[r²SCAN] monoclinic Sn3GeO8 (space group No. 10), neutral vacant oxygen site (site 1 of 4), pure-element reservoirs, 24-atom supercell (remark: doubtful: it includes the strain energy of another functional's geometry): formation energy = 4.7 eV
[LDA] cubic Ti3AlC (space group No. 221), neutral vacant carbon site, pure-element reservoirs, 35-atom supercell (remark: doubtful: it includes the strain energy of another functional's geometry): formation energy = 2.6 eV
[PBEsol] In2GaAlN4 (space group Pm), neutral In-on-Ga antisite, 32-atom cell, from the pure elements: formation energy = 1.4 eV
[PBE] trigonal Sr3Nb2TiO9 (space group No. 164), neutral vacant niobium site, pure-element reservoirs, 30-atom supercell (remark: doubtful: it includes the strain energy of another functional's geometry): formation energy = 5.5 eV
[PBE] TiGaCl6, neutral Ti vacancy in a sheet, 32-atom cell, from the pure elements: formation energy = 3.3 eV
[SevenNet-0 (machine-learned potential)] tetragonal trinickel tetrasulfide (Ni3S4) (space group No. 141), neutral sulfur on the nickel site (4-fold site), 28-atom cell, S-rich growth conditions (remark: doubtful): formation energy = 1.7 eV
[r²SCAN] BiSb3S3Te3, neutral vacant sulfur site (next to 2 Bi and 1 Sb) in a sheet, pure-element reservoirs, 20-atom supercell: formation energy = 1.7 eV
[PBE] trigonal Zr10Al6O (space group No. 162), neutral aluminum on the zirconium site (site 3 of 3), pure-element reservoirs, 34-atom supercell: formation energy = -0.2 eV